## AlCuMg [#62]
r²SCAN+rVV10 results
spectral width of the hyperbolic region: 0.00 eV
chroma C*: 2
L*: 87
a* value: -2
b*: 0.00
smallest principal value of ħω_p: 5.42 eV

## Ge₃Ir₂Zn [#224]
r2SCAN results
spectral width of the hyperbolic region: 0.00 eV
smallest principal value of ħω_p: 4.84 eV
reflectance contrast between polarisations at 800 nm: 0 points

## PtSrZn [#62]
r²SCAN+rVV10 results
spectral width of the hyperbolic region: 0.00 eV
chroma C*: 10
L*: 79
a* value: -7
b*: 7
smallest principal value of ħω_p: 3.75 eV

## BaP₂Pd₂ [#123]
r²SCAN+rVV10 results
spectral width of the hyperbolic region: 0.00 eV
chroma C*: 2
L*: 64
a* value: -1
b*: 1
smallest principal value of ħω_p: 3.55 eV

## Bi₄Cd₃Rb₂Sn [#115]
r²SCAN+rVV10 results
spectral width of the hyperbolic region: 0.00 eV
chroma C*: 7
L*: 74
a* value: -6
b*: -2
smallest principal value of ħω_p: 1.87 eV

## Al₃MgSr₂ [#166]
r2SCAN results
spectral width of the hyperbolic region: 0.00 eV
chroma C*: 5
L*: 82
a* value: 4
b*: 3
smallest principal value of ħω_p: 4.30 eV

## Heusler LiPd2Ge [Fm-3m]
r2SCAN results
spectral width of the hyperbolic region: 0.00 eV
chroma C*: 22
L*: 76
a* value: 8
b*: 20
smallest principal value of ħω_p: 7.22 eV

## PtY₄Zn₃ [#229]
r2SCAN results
spectral width of the hyperbolic region: 0.00 eV
chroma C*: 4
L*: 74
a* value: 3
b*: 3
smallest principal value of ħω_p: 3.54 eV

## BiLi₂ [#63]
r²SCAN+rVV10 results
spectral width of the hyperbolic region: 2.07 eV
chroma C*: 11
L*: 73
a* value: 2
b*: 10
smallest principal value of ħω_p: 0.91 eV

## PdTl [#194]
r2SCAN results
spectral width of the hyperbolic region: 0.00 eV
chroma C*: 8
L*: 84
a* value: 2
b*: 8
smallest principal value of ħω_p: 5.00 eV

## NbSe₂Te₆W₃ [#25]
r²SCAN+rVV10 results
spectral width of the hyperbolic region: 0.01 eV
chroma C*: 4
L*: 71
a* value: -1
b*: 3
smallest principal value of ħω_p: 0.46 eV

## Ba8Pt3 [R-3]
r2SCAN results
spectral width of the hyperbolic region: 0.00 eV
chroma C*: 12
L*: 69
a* value: 1
b*: 12
smallest principal value of ħω_p: 1.21 eV